4H-SiC [P63mc], Mg on Si's site next to N on C's site, 4H polytype, charge +1, spin 1, on the hexagonal site of C and the quasi-cubic site of Si, about Cs symmetry / PBEsol on HSE06 geometries / sum of C atomic spin populations: 1.76 electrons / sum of Mg atomic spin populations: 0.08 electrons / sum of N atomic spin populations: 0.01 electrons / sum of Si atomic spin populations: 0.15 electrons
C [Fd-3m, #227], Ge on a lattice site adjacent to O on a lattice site, q = -1, S = 1/2, approximately C1 symmetry / DD-PBE0 on HSE06 geometries / sum of C atomic spin populations: 0.90 electrons / sum of Ge atomic spin populations: 0.00 electrons / sum of O atomic spin populations: 0.10 electrons